* neodymium sulfoiodide (NdSI) (space group P4/nmm, No. 129): r2SCAN+rVV10 calculated density 5.70 g/cm³, formation energy with respect to competing phases 43 meV atom⁻¹; vs experimental value: NdSI (rhombohedral, R-3m): density = 5.01 g/cm³ (X-ray density)
* lutetium oxide fluoride (LuOF) (space group R-3m, No. 166): HSE06 computed E_g 6.88 eV
* layered lithium niobite: r2SCAN calculated density 5.75 g/cm³, formation energy with respect to competing phases -116 meV atom⁻¹, cohesive energy (E_coh) 6.03 eV/atom
* MoGd₂O₆ (space group C2/c, No. 15): HSE06, on the structure from r2SCAN ε_∞ 4.21
* Ag₃SbS₄ (space group C2, No. 5): r2SCAN ion-clamped dielectric constant (r²SCAN) 8.29
* CoV3O9 (space group C2/c): r2SCAN ΔH_f -2.23 eV/atom
* (010) NiLaSrO₄ surface (space group Cmcm, No. 63): the study of a molecule's splitting in DFT (r2SCAN, on a path from the gas that only a learned potential relaxed) (remark: on (010)) r2SCAN H₂O(g) dissociative chemisorption barrier 0.00 eV
* Ag₃LaSe₃ (space group R-3, No. 148): r2SCAN+rVV10 calculated density 6.75 g/cm³, formation energy with respect to competing phases 34 meV atom⁻¹, cohesive energy (E_coh) 4.02 eV/atom